DFT results

At the PBEsol level, Sc₂Ti₂V₃W₅B₈C₄ (space group Amm2, orthorhombic) shows an E_form of -0.69 eV per atom.
According to r²SCAN+rVV10 with HSE06 band edges, the Mo₃B₂ (201) (P4/mbm)/carbon (110) (Fd3̄m) interface (remark: this method failed a lab check: a barrier's change between two metals on one substrate) has an n-type Schottky barrier of 4.28 eV and a p-type Schottky barrier of 1.03 eV.